compound	symmetry	case	functional	remark	result
Ga₃BNAs₃	P1	neutral Ga-on-As antisite (next to 4 Ga), vs. pure elements, 32 atoms/cell	PET-OMat-S (machine-learned potential)	-	E_form 1.50 eV
TiAl₅ (0 1 0)	C2/m	17.1 Å thin film	PBEsol+DMFT	-	largest paramagnetic-state d-shell local moment at long times 0.288 μ_B; instantaneous d-shell moment (maximum over sites) 1.695 μ_B; effective mass enhancement 1.145
Sc₆As₂SeS	Pm	-	r2SCAN+rVV10	doubtful: it includes the strain energy of another functional's geometry	formation energy referenced to the P21/m phases of Sc₃AsSe and Sc₃AsS 4.597 meV/atom
Cd6MgMnS4Se4	P2/m	-	PBEsol	-	net magnetic moment μ 0.30 μB per atom
ZrTi₃Fe₄H₄	Fmm2	-	HSE06	doubtful: a missing or small moment may come from starting with too little spin, or none	E_form 0.06 eV per atom
PdPtSb2	P-3m1	neutral H interstitial, 36-atom cell	HSE06	-	density of states N(E) averaged over approximately E_F ± 0.4 eV 0.374 states/eV per atom
TaNb₄Ga₃	C2/c	neutral Nb monovacancy, vs. pure elements, 32 atoms/cell	HSE06	doubtful: it includes the strain energy of another functional's geometry	E_form 3.28 eV
TaWSi₄	C2/m	Sb substitutional on Si (next to 5 Si, 4 Ta and 1 W), site fraction 1/24	r2SCAN	-	substitution energy 1.74 eV
Cd₃ZnSe₃Te	Pm	Au substitutional on Zn, site fraction 1/4	HSE06	-	substitution energy 2.45 eV
wurtzite-stannite Cu₂HgSiS₄	-	vanadium substitutional on Cu, site fraction 1/8	HSEsol	-	computed max. energy gap near E_F 0.445 eV; computed gap between the highest occupied and lowest unoccupied levels 0.290 eV; net spin magnetic moment per cell 2 μ_B; largest on-site spin moment 2.416 μ_B
InCrS3	Cmc21	-	r2SCAN+rVV10	-	average volume per atom 20.6 A^3/atom
Nb₂VS₆	Cm	-	PBEsol	doubtful: it includes the strain energy of another functional's geometry	formation energy referenced to the R3m phases of NbS₂ and VS₂ 18.33 meV/atom
ordered Mg₀.₂Zn₀.₈O	R3m	-	MACE-MPA-0 (machine-learned potential)	-	B_0 127 GPa
CsRb₃Pb₄Br₁₂	Im3̄m	-	SCAN	doubtful: it includes the strain energy of another functional's geometry	formation energy referenced to the Pm3̄m phases of CsPbBr₃ and RbPbBr₃ -0.109 meV/atom
molybdenum hemicarbide (101̄0)	P3̄1m	18.0 Å thin film	r2SCAN+SOC	-	density of states N(E) averaged over approximately E_F ± 0.2 eV 0.697 states/eV per atom
platinum dibismuthide	P3̄m1	-	WC	-	density of states N(E) averaged over approximately E_F ± 0.4 eV 0.575 states/eV per atom
Sn₂SSe₂Te	C2/m	-	WC	-	computed gap between the highest occupied and lowest unoccupied levels 0.000 eV
Sr₈In₂P	P1̄	neutral native In interstitial, supercell of 33 atoms	r2SCAN	-	density of states N(E) averaged over approximately E_F ± 0.4 eV 0.771 states/eV per atom
Ir₂Co₃Ag (112̄0)	P3m1	8.0 Å thin film	PBEsol	-	surface energy 2.50 J/m^2
K₂RuCl₄Br₂	I4/mmm	-	TM	-	computed bandgap 0.00 eV
In₃GaPAs₃	P1	neutral As monovacancy (next to 4 In), supercell of 32 atoms	HSE06	-	computed max. energy gap near E_F 0.959 eV; computed gap between the highest occupied and lowest unoccupied levels 0.000 eV
YZrBi	P4/nmm	(100) surface, 8.6 Å film	MACE-MPA-0 (machine-learned potential)	-	surface energy 1.06 J/m^2
FeCo4	P-6m2	Ni substituting for Fe, 16.7% Ni	r2SCAN	-	density of states N(E) averaged over approximately E_F ± 0.4 eV 0.848 states/eV per atom; spin polarisation of the electronic states near the Fermi level -69.49 %; net spin magnetic moment per cell 54.74 μ_B; largest on-site spin moment 2.754 μ_B
Ta2Ru3Al	P4/mmm	(101) surface, 11.8 Å film	PBEsol	-	surface energy 3.17 J/m^2